Calculated properties

ordered Sc4.5Al1.5N (P-3m1), neutral nitrogen vacancy, 28-site supercell, all Δμ = 0 relative to the elemental phases by DFT (r2SCAN) => formation enthalpy 4.98 eV
Al3B2N5 (R3m), neutral N vacancy (site 5 of 5), 40-atom cell, from the pure elements by hybrid DFT (HSE06) (remark: doubtful: it includes the strain energy of another functional's geometry) => formation enthalpy 5.46 eV
NbS5Se3W3 (P3m1), neutral niobium on the tungsten site (site 3 of 3), 36-site supercell, all Δμ = 0 relative to the elemental phases by PET-OMat-S (machine-learned potential) (remark: doubtful: it includes the strain energy of another functional's geometry) => formation enthalpy -0.87 eV
AlB4Mn3 (Pmmm), neutral aluminum on the boron site (3-fold site), 32-site supercell, all Δμ = 0 relative to the elemental phases by DFT-PBEsol => formation enthalpy 4.38 eV
GePt5 (C2/m), neutral platinum vacancy (next to 1 Ge and 11 Pt), supercell of 36 atoms, under platinum-rich conditions by MACE-MPA-0 (machine-learned potential) => formation enthalpy 0.67 eV
Rh4Sb3Sr2Y (P-4m2), neutral strontium on the rhodium site (site 3 of 3), 30-site supercell, all Δμ = 0 relative to the elemental phases by MS-PBEl (remark: doubtful: it includes the strain energy of another functional's geometry) => formation enthalpy 3.21 eV
As2BaSe6Te2 (P-1), neutral selenium vacancy (next to 2 As), 33-site supercell, all Δμ = 0 relative to the elemental phases by hybrid DFT (HSE06) (remark: doubtful: it includes the strain energy of another functional's geometry) => formation enthalpy 1.05 eV
PtSe2Te2Zr (P3m1), neutral zirconium vacancy (next to 3 Se and 3 Te), 36-site supercell, all Δμ = 0 relative to the elemental phases by hybrid DFT (HSE06) (remark: doubtful: it includes the strain energy of another functional's geometry) => formation enthalpy 5.62 eV
ordered W0.5Mo0.5Si (P4mm), neutral molybdenum vacancy, 32-site supercell, all Δμ = 0 relative to the elemental phases by PET-OMat-S (machine-learned potential) => formation enthalpy 3.82 eV
Pd4Ti (I4/m), neutral titanium vacancy, supercell of 30 atoms, under palladium-rich conditions by DFT-PBEsol => formation enthalpy 1.03 eV
In5AlN6 (P3m1), neutral Al-on-In antisite (site 2 of 5), 36-atom cell, from the pure elements by DFT-PBEsol => formation enthalpy -2.77 eV
AlF7MgNa2 (Imma), neutral fluorine vacancy (next to 1 Al and 1 Mg), 44-site supercell, all Δμ = 0 relative to the elemental phases by hybrid DFT (HSE06) => formation enthalpy 6.89 eV
F6Li2Sn (P42/mnm), neutral fluorine vacancy (site 1 of 2), 36-site supercell, all Δμ = 0 relative to the elemental phases by hybrid DFT (HSE06) (remark: doubtful: it includes the strain energy of another functional's geometry) => formation enthalpy 4.81 eV
AuGaZr4 (P4/mcc), neutral gallium vacancy, 24-site supercell, all Δμ = 0 relative to the elemental phases by DFT-PBEsol => formation enthalpy 2.72 eV
Co6IrPt (Pmmm), neutral cobalt vacancy (site 3 of 3), 32-site supercell, all Δμ = 0 relative to the elemental phases by PET-OMat-S (machine-learned potential) => formation enthalpy 1.83 eV
LaPSY (R3m), neutral yttrium self-interstitial, 52-site supercell, all Δμ = 0 relative to the elemental phases by rev-vdW-DF2 (remark: doubtful: it includes the strain energy of another functional's geometry) => formation enthalpy 4.30 eV
HfS6TaZr (P312), neutral tantalum self-interstitial, 27-site supercell, all Δμ = 0 relative to the elemental phases by HSE06+D3(BJ) (remark: doubtful: it includes the strain energy of another functional's geometry) => formation enthalpy -0.78 eV
C4MoTi3 (R-3m), neutral molybdenum vacancy, 32-site supercell, all Δμ = 0 relative to the elemental phases by r2SCAN+SOC => formation enthalpy 4.84 eV
AlN8Sc4Y3 (P2), neutral nitrogen vacancy (next to 1 Al, 4 Sc and 1 Y), 32-site supercell, all Δμ = 0 relative to the elemental phases by DFT-PBEsol (remark: doubtful) => formation enthalpy 3.09 eV
CdO (P63mc), neutral O vacancy (site 1 of 2), 32-atom cell, O-rich by MACE-MPA-0 (machine-learned potential) => formation enthalpy 2.73 eV
K2SnSe3 (P-1), neutral Sn interstitial, 36-atom cell, from the pure elements by PET-OMat-S (machine-learned potential) => formation enthalpy 0.60 eV
Al4HfZr2C6 (R-3m), neutral C vacancy (next to 3 Al and 3 Zr), 52-atom cell, from the pure elements by DFT-PBEsol => formation enthalpy 0.84 eV
CGe3Si6 (Imm2), neutral germanium vacancy (site 3 of 3), 50-site supercell, all Δμ = 0 relative to the elemental phases by DFT (r2SCAN) => formation enthalpy 2.30 eV
ordered Fe3Ge0.5Si0.5 (P4/mmm), neutral iron vacancy (next to 8 Fe, 2 Ge and 2 Si), 32-site supercell, all Δμ = 0 relative to the elemental phases by DFT-PBEsol => formation enthalpy 1.26 eV